Calculated properties

formula; symmetry; case; experimental value; theory; bulk modulus [GPa]
GaBAsSb; Pmm2; -; -; PET-OMat-S (machine-learned potential); 73
wurtzite InSb; P63mc; started as wurtzite; InSb (zincblende, F-43m): bulk modulus = 46 GPa; PET-MAD-S 1.6 (machine-learned potential); 44